Computed values

NaBaAgSnS4 [I-4], 2 GPa by DFT (r2SCAN) => static k value 10.6